DFT results

PBE run on SnGeTe2 (No. 74) finished: E − E(R-3m ordering) = 12.16 meV per atom
PBE run on Ag2ClBr (No. 227) finished: E − E(R-3m ordering) = 0.025 meV per atom
PBE run on RhCo (Fd-3m) (remark: doubtful: it includes the strain energy of another functional's geometry) finished: E − E(R-3m ordering) = -25.27 meV per atom
revPBE run on ScGaN2 (No. 227) (remark: doubtful: it includes the strain energy of another functional's geometry) finished: E − E(R-3m ordering) = 4.496 meV per atom
r2SCAN+rVV10 run on B2 CoFe (remark: doubtful: it includes the strain energy of another functional's geometry) finished: E − E(R-3m ordering) = -244.7 meV per atom
PET-OMat-S (machine-learned potential) run on HfZrC2 (No. 74) finished: E − E(R-3m ordering) = 0.989 meV per atom
vdW-DF-cx run on Nb2CN (Imma) (remark: doubtful: it includes the strain energy of another functional's geometry) finished: E − E(R-3m ordering) = 14.95 meV per atom